monoclinic Sr5Ge2N6 (C2/c), antimony incorporated on the germanium sublattice, at the chemical potentials of the host's decomposition phases
functional: r²SCAN with HSE06 band edges
remark: further charges may be stable
ΔE_f(q = +1) with the Fermi energy at the VBM: 1.79 eV
ΔE_f(q = -1) with the Fermi energy at the VBM: 5.94 eV

YB3O6 (Ibam), Be on B's site, site 4b at 0.5 0 0.25, in the growth that favours it most
functional: r²SCAN with HSE06 band edges
remark: further charges may be stable
formation energy for E_F in the middle of the band gap: -0.27 eV